Calculated properties

clean Co(0001), surface Co atom (bonded to 9 Co, and to 2 C and Ru of the adsorbate; 0.3 Å above the adsorbate-free surface's top heavy atom) beside intact adsorbed RuCp2, coverage 1.19 per nm²
functional: RPBE ΔSCF on r2SCAN+rVV10 geometries
remark: its lab check passed, but had no case like this; partly dissociated, with a bond stretched by over 18%; at best metastable, as a reacted form is lower; about the mean of a spin-split line
Co 2p3/2 binding energy shift relative to the substrate peak: -0.07 eV

clean Si-Co-Si trilayer-terminated CoSi₂(111), surface Co atom (bonded to 7 Si, and to Cl and Mo of the adsorbate; 0.4 Å below the adsorbate-free surface's top heavy atom) beside reacted MoOCl4 (split into Cl2MoO (on Co and Si), Cl (on Si) and Cl (on Co and Si)), coverage 0.91 per nm²
functional: r2SCAN ΔSCF on r2SCAN+rVV10 geometries
remark: its lab check passed, but had no case like this; other products may be lower
Co 2p3/2 binding energy shift relative to the substrate peak: -0.09 eV
Co 2p3/2 CLS in the initial-state approximation, relative to the substrate peak: 0.17 eV
core-hole screening contribution to the Co 2p3/2 BE shift relative to the substrate signal: -0.26 eV